Task: estimate the r²SCAN+rVV10 result for PbCdIn2Br6 (P4mm).
Answer: electron mass m* in the basal (ab) plane 0.29 m_0 and effective electron mass in the c direction 2.4 m_0

Task: estimate the r²SCAN+rVV10 result for CrAsS₃ (Pnma).
Answer: b-axis electron effective mass 0.19 m_0, effective electron mass in the c direction 4.1 m_0 and electron mass parallel to the a-axis 8.3 m_0

Q: What does r²SCAN give for HoLiSe₂ (R3̄m)?
A: The electron mass m* in the basal (ab) plane is 0.40 m_0 and the effective electron mass in the c direction is 0.54 m_0.

Task: estimate the r²SCAN+U result for FeCaO₃ (P1̄).
Answer: me* at 8° from [101̄] 1.7 m_0, me* at 14° from [101] 4.9 m_0 and conduction-band effective mass 14° off the ac-plane normal 23 m_0

Task: estimate the r²SCAN+rVV10 result for Al₂Si₂O₉H₄ (P1).
Answer: me* at 6° from [11̄1̄] 0.48 m_0 and electron mass transverse to that direction 0.50 m_0

Q: What does r²SCAN+rVV10 give for C₁₀H₁₂N₈S₂Zn (C2/c)?
A: The b-axis electron effective mass is 4.6 m_0, the me* at 9° from [101] is 9.5 m_0 and the me* at 10° from [101̄] is 25 m_0.

Task: estimate the r²SCAN result for Pu₂TlF₇ (Cmmm).
Answer: effective electron mass in the c direction 7.2 m_0

Task: estimate the r²SCAN+rVV10 result for TcSnBr₆ (C2/m).
Answer: effective mass of electrons at an angle of 7° to the crystallographic c axis 0.96 m_0, me* at 7° from the (100) plane normal 2.1 m_0 and b-axis electron effective mass 8.9 m_0